{"compound": "SnGeTe3", "space_group": "P-31m", "method": "HSE06 hybrid DFT", "calculated band gap [eV]": 0.00}
{"compound": "V2CuSn", "space_group": "P4/mmm, no. 123", "method": "r2SCAN meta-GGA", "calculated band gap [eV]": 0.00}
{"compound": "Cd2AlAsS2", "space_group": "Pmn21, no. 31", "method": "HSE06 hybrid DFT", "calculated band gap [eV]": 1.92}
{"compound": "ordered Ba1.5Sr0.5TiReO6", "space_group": "Pn-3m, no. 224", "method": "r²SCANh", "calculated band gap [eV]": 0.71}
{"compound": "Th3Ni3Bi4", "space_group": "I-43d", "method": "HSEsol", "calculated band gap [eV]": 0.98}
{"compound": "molybdenum pentoxide (Mo2O5)", "space_group": "Pmmn, no. 59", "method": "r²SCAN+U", "calculated band gap [eV]": 1.32}
{"compound": "NiFe3O6", "space_group": "P21, no. 4", "method": "r²SCAN+U", "calculated band gap [eV]": 0.48}
{"compound": "LuZrO3F", "space_group": "R-3m", "method": "DD-r²SCANH with spin-orbit coupling", "calculated band gap [eV]": 6.64}
{"compound": "magnesium aluminate (MgAl2O4)", "space_group": "I-4, no. 82", "method": "r2SCAN meta-GGA", "calculated band gap [eV]": 4.84}
{"compound": "U4Co3Ni", "space_group": "Pmm2, no. 25", "method": "r2SCAN meta-GGA", "calculated band gap [eV]": 0.00}
{"compound": "PtTe", "space_group": "P63/mmc, no. 194", "method": "r²SCAN+rVV10", "calculated band gap [eV]": 0.00, "measured": "PtTe (orthorhombic): band gap = 0 eV (a metal, no gap)"}
{"compound": "YNiHfN3", "space_group": "Imm2, no. 44", "method": "r2SCAN meta-GGA", "calculated band gap [eV]": 0.00}